First-principles data

Calculations on manganese substituting for indium (MnIn) in bixbyite indium(III) oxide [Ia-3, No. 206] (charge +1, spin 3/2, on the In site with 6 O at a mean 2.18 Å, about S6 symmetry, nucleus: Mn with 6 O at 1.96 Å, part of the defect and with the most spin) with hybrid DFT (HSE06) (remark: transition-metal guests' couplings missed their lab check; the orbital term is left out, and may be large) yield a manganese-55 hyperfine tensor eigenvalue closest to zero of -107 MHz, a principal value of A(⁵⁵Mn) with the second-largest magnitude of -127 MHz, a largest-magnitude principal value of the ⁵⁵Mn hyperfine tensor of -127 MHz and a core-polarization contribution to the ⁵⁵Mn isotropic hyperfine constant of -272 MHz. Calculations on a manganese interstitial (Mn_i) in Si (silicon) (charge +1, spin 2, about C3v symmetry, nucleus: Mn with 10 Si at 2.40 to 2.78 Å, part of the defect and with the most spin) with hybrid DFT (HSE06) (remark: transition-metal guests' couplings missed their lab check; the orbital term is left out, and may be large) yield a manganese-55 hyperfine tensor eigenvalue closest to zero of -91.7 MHz, a principal value of A(⁵⁵Mn) with the second-largest magnitude of -91.7 MHz, a largest-magnitude principal value of the ⁵⁵Mn hyperfine tensor of -137 MHz and a core-polarization contribution to the ⁵⁵Mn isotropic hyperfine constant of -227 MHz.